DFT results

| formula | case | theory | remark | harmonic wavenumber [cm-1] |
|---|---|---|---|---|
| α-cristobalite SiO2(101) with 4.9 single silanols per nm² | band of the O-H stretch of OH bonded to Si (one mode per cell) at the reacting site after the step O-HfBr3* + NH3 → O-HfBr2(NH2)* + HBr (earlier: HfBr4 binds at O-H and loses Br as HBr), 1.6 nm² cell | rev-vdW-DF2 | such values missed their lab check in r2SCAN+rVV10; the product may have lower forms | 3698 |